Simulation summary

* Sr3MgCdAs2Se2 (space group P63mc): r2SCAN+rVV10 bulk modulus 50 GPa
* ScZr3C4 (space group Pm-3m), (100) surface: the study of adsorption in HSE06+D4 (starting from r2SCAN's structures) (remark: on one of two sides that nearly tie) E_ads(H) from HSE06+D4 -1.63 eV
* Sr2Sc3Ge4 (space group Pnma): r2SCAN (remark: the magnetic order is undecided) largest site-resolved magnetic moment 0.20 μ_B, Js 0.00 T, absolute spin polarisation at the Fermi level 0.00 %, energy gain of the FM state over the most stable alternative spin configuration -3 meV per magnetic atom
* PtGeSb (space group P2_13): r2SCAN magnetic moment per atom 0.0 μ_B/atom